Calculated properties

Calculations on an I atom (bonded to Hf) of intact adsorbed HfI4 on pristine (101) facet of anatase TiO2 (at a coverage of 0.86/nm²) with HSE06 ΔSCF on r2SCAN+rVV10 geometries (remark: its lab check passed, but had no case like this) yield a binding energy E_b of the iodine 3d5/2 level with respect to the vacuum level of the surface without adsorbates (calibrated to one measured line) of 623.70 eV.

With HSE06 hybrid DFT, we obtain for the Ga–vacancy complex (Ga_{Hf}–Va_{O}) in ordered Hf0.5Zr0.5O2 (space group Pc) (O site, CN = 2 Hf + 1 Zr, ⟨d⟩ = 2.11 Å, M = 1 μB (q = +2) and 0 μB (q = +1)) (remark: the host also self-traps holes; from an extrapolated curve; such barriers missed their lab check, and real ones can be far lower) a non-radiative hole-capture barrier by Marcus theory, starting from charge state +1 of 0.12 eV.

With ωB97M-V//r2SCAN+rVV10, we obtain for BCl3 adsorbed on α-quartz SiO2(10-10) with 7.6 vicinal silanol groups per square nanometre (molecular adsorption, coverage 0.76 nm⁻²) (remark: the same calculation in r2SCAN+rVV10 missed its lab check) an E_slab+ads − E_slab − E_ads,free of -0.75 eV.

Calculations on Ti on Ge's site in α-quartz GeO2 (space group P3121) (charge +1, spin 1/2, about C1 symmetry, nucleus: Ti with 4 O at 1.76 to 1.99 Å, part of the defect, 1.99 Å from the atom with the most spin) with HSE06 hybrid DFT (remark: transition-metal guests' couplings missed their lab check; a lower, rearranged state exists; much of the isotropic part may be the PAW potential's error; the orbital term is left out, and may be large) yield an isotropic hyperfine parameter a for ⁴⁷Ti of 6.63 MHz.

Calculations on gaseous GeHMe3 (name: trimethylgermane) with binary-encounter-Bethe (BEB) theory on Hartree-Fock orbitals with an ωB97M-V threshold (remark: this method missed its lab check) yield a peak value of the total electron ionisation cross-section Q_ion of 12.9 Å².

With r2SCAN meta-GGA, we obtain for O bound to the Si vacancy in NbSi2 (space group P6_222) (O adjacent to 1 Si) a closest O-Si contact of 1.69 Å and an O–vacancy distance (vacancy on the nearest ideal Si site) of 1.05 Å.

With LAK on r2SCAN geometries, we obtain for an O atom (neighbours Ga at 1.89 Å (which has 4 O), Ga at 1.93 Å (4 O), Ga at 1.95 Å (4 O); 2.32 Å from the defect) at an O vacancy with one H 2.5 Å away (charge +1; as H on metal; the missing O was bonded to 3 Ga; the metals nearest to the vacant site are Ga at 1.8 Å, Ga at 2.2 Å, Ga at 2.3 Å, Zn at 2.8 Å and Ga at 3.1 Å) in amorphous mixed oxide of indium, gallium and zinc in the atomic proportions 1:4:1 (remark: such values missed their lab check; a learned potential made the glass) a NQCC C_Q for ¹⁷O of 6.39 MHz and a η_Q of 0.14.

Calculations on the band of the symmetric Ru-C stretch of CH2 bonded to C and three Ru (mixed with the skeletal bend at Ru bonded to C and 9 Ru; 2 modes per cell) at the reacting site after the step ZnEt* → Zn* + Et* (earlier: ZnEt2 dissociates at its bond to Et) on bare Ru(0001) (1.0 nm² cell) with rev-vdW-DF2 (remark: the product may have lower forms) yield a d_avg of the bonds involved in the stretching mode of 2.213 Å.